[DFT (PBE)] ordered SnZr0.5Ti0.5O3 (Amm2, No. 38): calculated lowest direct bandgap = 1.530 eV
[RPBE] BiAsSe2Te, sheet: calculated lowest direct bandgap = 1.193 eV